First-principles data

Crystal; Method; Remark; Result
adsorbed Co monomer on C-modified Ir(111) (¼ ML C); r2SCAN+rVV10; the added element's arrangement is assumed; "shortest distance to an C atom at the transition state of the lowest-barrier hop 1.92 Å; z_TS − z_top(clean) for the lowest-barrier hop 1.21 Å; Bader charge at the saddle point of the lowest-barrier hop 0.74 e; adatom local spin magnetic moment, magnitude, by Hirshfeld analysis at the saddle of the minimum-barrier hop 2.14 Bohr magnetons"
adsorbed Co monomer on C-modified Cu(100) (¼ ML C); r2SCAN+rVV10; the added element's arrangement is assumed; "minimum adatom–C distance in the ground-state adsorption geometry 1.88 Å; height above the topmost atom of the clean surface at the most stable adsorption site 1.34 Å; net Bader charge at the lowest-energy adsorption site 0.46 e; magnitude of the Hirshfeld atomic spin population N↑ − N↓ of the adatom at the minimum-energy site 2.01 Bohr magnetons"